Computed values

hydroxylated α-Al2O3(0001), with 15.3 bridging OH per nm², band of the antisymmetric C-H stretch of CH3 bonded to Al (4 modes per cell) at the reacting site after the step O-SiMe3* + AlMe3 → O-AlMe2* + SiMe4 (earlier: SiMe3(NMe2) binds at O-H and loses NMe2 as HNMe2), 1.4 nm² cell by GGA-PBEsol (remark: the product may have lower forms) → average length of the stretching bonds 1.107 Å
α-cristobalite SiO2(101) with 4.9 single silanols per nm², band of the O-H stretch of OH bonded to Ru (one mode per cell) at the reacting site after the step O-Ru(C5H5)* + H2O → O-Ru(OH)* + CpH (earlier: RuCp2 binds at O-H and loses Cp as CpH), 1.6 nm² cell by GGA-PBEsol (remark: the product may have lower forms) → average length of the stretching bonds 0.977 Å